Computed values

[LAK] Al substituting for Ti in a TiN(001)/monoclinic ZrO₂(010)/TiN(001) stack, interface 1, electrode-side interfacial plane, coordination 5 N + 1 O, 9.2×10^13 cm^-2 (remark: one site in one model): Bader charge of the Al atom = 2.56 e
[PBEsol ΔSCF on r²SCAN+rVV10 geometries] amorphous InGaZnO₄ with a surface OH density of 6.9 nm⁻², Ta atom (bonded to 5 N, and to O of the surface) of intact adsorbed Ta(NMe2)5, coverage = 0.86/nm2 (remark: its lab check passed, but had no case like this; one small patch, and a learned potential made the glass; the surface is metastable, as it has a lower form; its calibration, in a metal, may not carry over; at best metastable, as a reacted form is lower; less sure for a transition metal in a compound): Ta 4f7/2 binding energy (referenced to the vacuum level of the adsorbate-free surface, calibrated to one measured line) = 28.95 eV
[r²SCAN+rVV10] antipolar orthorhombic (Pbca) ZrO2 with Y on 12.5% of the cation sites and compensating vacancies on 3.12% of the O sites, with the dopants filling adjacent cation planes in turn, normal to the polar phase's b axis, fully relaxed Zr₂₈Y₄O₆₂ supercell: mean net Bader charge of Y = 2.24 e, mean net Bader charge of Zr = 2.68 e, mean net Bader charge of O = -1.36 e
[r²SCAN+rVV10] HNEt2 adsorbed on bare Rh(111), molecular adsorption, coverage 1.01 nm⁻²: substrate deformation energy E_def,sub = 0.09 eV, deformation energy of the adsorbate = 0.16 eV, interaction energy between the distorted adsorbate and distorted surface = -1.93 eV, nonlocal dispersion contribution to the adsorption energy = -0.54 eV
[rev-vdW-DF2] AlN(10-10), with one NH2 on each top Al and one H on each top N, band of the Al-N stretch of NH2 bonded to Al (mixed with the motion of the slab's own bonds; 2 modes per cell) at the reacting site before the step N-H* + Hf(NEtMe)4 → N-Hf(NEtMe)3* + HNEtMe, 0.9 nm² cell: intensity-weighted mean harmonic frequency = 693 cm⁻¹
[detailed balance with unit sticking on optB88-vdW//rev-vdW-DF2] WO₂Br₂ on W(110) (remark: the same calculation in rev-vdW-DF2 missed its lab check on binding energies; a bond is so stretched that an adsorbate may be little more than its pieces): log10 k_des (s⁻¹) at 200 °C = -30.8, log10 k_des (s⁻¹) at 300 °C = -22.3, log10 k_des (s⁻¹) at 400 °C = -16.4
[PBEsol + transition-state theory with r²SCAN vibrations] AlZr (space group Cmcm, #63), 0.2 at% Al above stoichiometry (remark: the same calculation in r2SCAN missed its lab check on diffusion in compounds; a lower path may exist): diffusion activation energy Q of Al along [010] for net transport, not tracer diffusion, at 300 °C = 3.46 eV, log10 of the mass-transport (non-tracer) diffusion coefficient of Al along the b axis in cm²/s at 100 °C = -47.5, log10 of the mass-transport (non-tracer) diffusion coefficient of Al along the b axis in cm²/s at 300 °C = -31.2, log10 of the mass-transport (non-tracer) diffusion coefficient of Al along the b axis in cm²/s at 400 °C = -26.7
[ωB97X-D3(BJ)] the product complex of the gas-phase reaction MoF6 + Si(OH)(NH2)3 → Mo(OSi(NH2)3)F5 + HF, singlet; second reactant: a molecular model of a silanol on nitride; surface modeled: silicon nitride: molar entropy at 298 K and 1 bar referenced to the isolated reactants = -155.3 J/(mol K), overall charge on the first reactant's atoms by Hirshfeld (stockholder) partitioning = -0.24 e
[transition-state theory on optB88-vdW//r²SCAN+rVV10] clean Ru(0001), reaction RuCp2 → C10H9Ru* + H* (by C-H scission; RuCp2 = bis(cyclopentadienyl)ruthenium) at a full inhibitor layer of butanal (bound by butanal → C4H7O* + ½ H2; 3.8 per nm²), less one molecule per cell,, at a gas pressure of 10 Pa, in a 1.57 nm² simulation cell (remark: not checked against measurements; assumes that the H is carried off; the inhibitors move aside, over an unknown barrier; with estimated vibrations): log10 of the net turnover frequency in s⁻¹ at 150 °C, neglecting competing reactions = 4.2, log10 of the net turnover frequency in s⁻¹ at 250 °C, neglecting competing reactions = 4.2, log10 of the net turnover frequency in s⁻¹ at 350 °C, neglecting competing reactions = 4.0
[r²SCAN] sinoite (disilicon dinitride oxide), vacant N site (Va_N), defect charge of -1 (remark: the vacancy's electrons may be shared out unevenly): Si Bader charge (one atom, 1.2 Å from the defect center) = 2.40 e, Si Bader charge (one atom, 1.7 Å from the defect center) = 2.05 e, Si Bader charge (one atom, 1.8 Å from the defect center) = 1.90 e, O Bader charge (one atom, 2.5 Å from the defect center) = -1.64 e, avg. Bader charge (3 N sites, 2.7 Å from defect center) = -2.29 e, O Bader charge (one atom, 2.7 Å from the defect center) = -1.65 e
[optB88-vdW//rev-vdW-DF2] breakdown of CH₂CCCHCHCHCC already adsorbed on Al/Ir-terminated IrAl(110) into CH₂CCCHCHCH* and C2* (remark: not checked against measurements): reaction energy for separately adsorbed reactants and products = 0.19 eV
[LAK on r²SCAN geometries] amorphous In-Ga-Zn oxide (In:Ga:Zn = 2:1:2), O atom (bonded to 1 In and 3 Zn at 1.90 to 2.52 Å), defect-free, quenched sample 4 (remark: such values missed their lab check; a learned potential made the glass): NQCC C_Q for ¹⁷O = -2.63 MHz
[r²SCAN] polar orthorhombic (Pca21) Hf0.5Zr0.5O2 with Sn on 6.25% of the cation sites, stress-free, one quasi-random Hf15Zr15Sn2O64 cell, uniform polarization reversal with oxygen crossing the cation planes, through Pbcm (remark: the same calculation in r2SCAN+rVV10 missed its lab check; real films switch at far lower fields): ideal coercive field from the steepest point of the switching energy profile, forward = 15.9 MV/cm, backward intrinsic coercive field (maximum-slope estimate from the switching path) = 16.0 MV/cm
[r²SCAN+rVV10] initially bare m-HfO₂(1̄11) after substitution of 0.8 O/nm² by 2 Br per O removed, A = 1.31 nm² per surface cell (remark: from a provisional projection): mean Br-Hf ICOHP for added bromine bonded to 2 Hf = -2.66 eV, mean Br-Hf bond order (ICOBI) for added Br bonded to 2 Hf = 0.45
[HSE] polar orthorhombic (Pca21) Hf0.5Zr0.5O2 with Fe on 6.25% of the cation sites and compensating vacancies on 1.56% of the O sites, stress-free, one quasi-random Hf15Zr15Fe2O63 cell (remark: not checked against measurements): lattice parameter a = 5.254 angstrom, lattice constant b = 5.038 angstrom, lattice parameter c = 5.077 angstrom
[r²SCAN] an O vacancy in a stack of amorphous HfO2 and amorphous SiO2 between TiN(001) electrodes with 1.7 more O per nm², 11.4 Å from the electrode's outer plane at interface 1 (with the amorphous HfO2) and 0.8 Å from the boundary between the oxides, in the amorphous HfO2, at a site bonded to 2 Hf + 1 Si, 8.6×10¹³ per cm² (remark: one site in one model; not checked against measurements): defect formation energy for electrons exchanged with the electrode Fermi level, with respect to O₂ molecules = 6.12 eV, gettering energy of this site's O into interior interstitial sites of the electrode (negative = favorable) = 7.65 eV, ΔE_scav for O from this site into a N vacancy already present in the electrode (< 0 favourable) = 1.53 eV, energy cost of taking O from this site to the nearer interface (negative = energy gain) = 1.43 eV